Calculated properties

formula & system & method & result \\
\hline
first intermediate in the aqueous cleavage of the Ge-O bond of Ge(OH)3-OSiH3 (a cluster model of SiGe's oxide) by H3PO4 & 6 further explicit waters, etchant at 1 mol/L, associative path; at this point: adduct & ωB97M-V/SMD//B3LYP-D4 & WBI of the Ge–O bond to the leaving group 0.61; IAO charge on the central Ge atom 1.73 e; IAO charge q(O) of the leaving atom -1.01 e \\
TS1 for Ge-O hydrolysis of Ge(OH)₃-OGe(OH)₃ (GeO₂ cluster model) in water & 4 further explicit waters, in pure water, associative path; at this point: Ge-O forms & ωB97M-V/SMD//B3LYP-D4 & WBI of the Ge–O bond to the leaving group 0.73; IAO charge on the central Ge atom 1.75 e; IAO charge q(O) of the leaving atom -0.94 e; bond order (Wiberg) of the nascent Ge–O bond 0.16 \\
intermediate 1 in the scission of the Ge-O bond of GeO (cluster model Ge(OH)-OGeOH) by the HF₂⁻ anion in an aqueous medium & 3 further explicit waters, etchant at 1 mol/L, associative path; at this point: adduct & ωB97M-V/SMD//B3LYP-D4 & WBI of the Ge–O bond to the leaving group 0.66; IAO charge on the central Ge atom 0.82 e; IAO charge q(O) of the leaving atom -0.90 e; Wiberg bond order of the new Ge–F bond 0.50 \\
fourth intermediate in the aqueous cleavage of the Ge-O bond of GeF3-OSi(OH)3 (a cluster model of a silicate of Ge) by OH⁻ & 3 further explicit waters, etchant at 1 mol/L, associative path; at this point: adduct & ωB97M-V/SMD//B3LYP-D4 & WBI of the Ge–O bond to the leaving group 0.56; IAO charge on the central Ge atom 1.77 e; IAO charge q(O) of the leaving atom -1.02 e \\